{"compound": "orthorhombic CNb3", "space_group": "No. 59", "method": "r2SCAN, quasi-harmonic to first order", "r2SCAN-calculated average linear thermal expansivity at T = 300 K [ppm/°C]": 5.1, "mean linear CTE (300–1000 K, r2SCAN) [ppm/°C]": 5.7, "thermodynamic Gruneisen parameter γth at T = 300 K from the r2SCAN meta-GGA": 1.36, "constant-volume thermal pressure coefficient at 300 K from the r2SCAN functional [MPa/K]": 3.08}
{"compound": "rhombohedral FeLa2LiO6", "space_group": "No. 148", "system": "point defect O_i", "method": "r2SCAN+U", "binding energy for single-O insertion [eV]": -1.48, "effective volume of one added oxygen atom [Å³]": 15.8, "change in total magnetization of the cell upon insertion of one O atom [Bohr magnetons]": 0.00, "absolute value of the volume change upon addition of a single oxygen atom [Å³]": 15.76}
{"compound": "monoclinic AgCdGaTe3", "space_group": "No. 8", "system": "(010) slab", "method": "HSE06, as a correction to r2SCAN+rVV10", "HSE06 ionisation potential (IP) [eV]": 5.16, "EA (HSE06, most stable surface) [eV]": 4.41}
{"compound": "tetragonal CuFe3Pt4", "space_group": "No. 123", "method": "r²SCAN", "volume [Å³ per atom]": 13.8}
{"compound": "orthorhombic OZnZr3", "space_group": "No. 63", "method": "r²SCAN", "bulk elastic modulus [GPa]": 143}
{"compound": "rhombohedral BiLuO3", "space_group": "No. 161", "system": "(01-12) slab", "method": "r²SCAN", "specific surface energy [J/m2]": 0.78}
{"compound": "triclinic Ba8MoN24W7", "space_group": "No. 1", "method": "HSE", "volume [Å³ per atom]": 16.8}
{"compound": "monoclinic zirconium tungstate", "space_group": "No. 15", "method": "r²SCAN", "bulk elastic modulus [GPa]": 99, "observed": "ZrW2O8 (cubic, P213): bulk modulus = 72.5 GPa"}
{"compound": "tetragonal AsCuIn2Te2", "space_group": "No. 119", "system": "(001) slab", "method": "band alignment (HSE06, as a correction to r2SCAN+rVV10)", "HSE06 limiting injection barrier from Si [eV]": -0.41, "HSE06 valence band offset Ev(Si) − Ev(material) for the most stable surface [eV]": -0.41, "HSE06 electron injection barrier from silicon at the most stable face [eV]": -0.11}
{"compound": "monoclinic titanium trisulfide", "space_group": "No. 11", "method": "DD-r2SCANH", "minimum direct energy gap less the fundamental gap with the dielectric-dependent hybrid DD-r²SCANH [eV]": 0.02}
{"compound": "Sr8Pd23MoO32", "space_group": "I-4m2", "system": "(001) surface", "method": "r²SCAN", "specific surface energy [J/m2]": 1.70}
{"compound": "hexagonal CuGaZr", "space_group": "No. 194", "system": "(11-24) slab", "method": "r²SCAN", "specific surface energy [J/m2]": 1.72}